* γ-Si3N4 (Fd-3m), neutral N vacancy, 28-atom cell: r2SCAN calculated occupied-unoccupied gap 0.000 eV
* rock-salt lanthanum monoselenide, (110) facet, d_slab = 8.5 Å: rev-vdW-DF2 (remark: doubtful: it includes the strain energy of another functional's geometry) surface energy γ 1.1 J/m^2
* orthorhombic strontium fluoride, (001) facet, d_slab = 7.4 Å: PBEsol ionisation energy 7.5 eV; vs lab value: SrF2 (Fm-3m): ionisation energy 10.96 eV (printed as work function, Fermi energy plus half the gap)
* monoclinic Mg3S4Se4Zn5 (Pm, no. 6), neutral Zn-site vacancy (V_{Zn}) (site 4 of 5), 32-atom host supercell: PBEsol mean outward displacement of first-shell atoms from the defect site -0.008 Å, greatest distance moved by any host atom 0.106 Å
* cubic tin disulfide (SnS2) (Fd-3m, no. 227): GLLB-SC calculated minimum direct band gap 2.519 eV; vs lab value: SnS2 (CdI2 type (C6), P-3m1): smallest direct gap 2.88 eV (direct transition, optical absorption)
* tetragonal As4GaIn4P (I-4m2, no. 119), (100) facet, d_slab = 8.4 Å: AM05 surface energy γ 0.5 J/m^2
* InGaPAs (R3m), (11-20) surface, 8.1 Å film: HSE06 ionisation energy 5.5 eV
* rock-salt hafnium nitride (Fm-3m, no. 225), (001) facet, d_slab = 13.5 Å: PBE average DOS within approximately ±0.2 eV of the Fermi level 0.274 states/eV per atom
* tetragonal MgPb (P4/mmm, no. 123): LDA average DOS within approximately ±0.2 eV of the Fermi level 0.417 states/eV per atom, average electron speed at the Fermi level 12.84 10⁵ m/s
* calcium oxide (CaO), (001) facet, d_slab = 11.9 Å: HSE06@PBE calculated minimum direct band gap 4.331 eV; vs lab value: bulk CaO (NaCl type, Fm-3m): smallest direct gap 6.88 eV (single crystal, 2 K, direct gap at X point)
* orthorhombic AlAsNi2 (Pmn21, no. 31): MACE-MPA-0 (machine-learned potential) volume per atom 14 Å³ per atom
* monoclinic AsGaP2Sb2 (Cm, no. 8), 2D form, layer number N = 1: PBEsol+D3(BJ) (remark: doubtful) EA 3.5 eV